DFT results

## silver bismuth molybdenum oxide (AgBiMo2O8) (I-4), vanadium-on-molybdenum substitution (site 1 of 2), sublattice concentration 1/4
PBEsol results
net magnetic moment of the simulation cell (spin only): 1 μB
largest on-site spin moment: 0.222 μB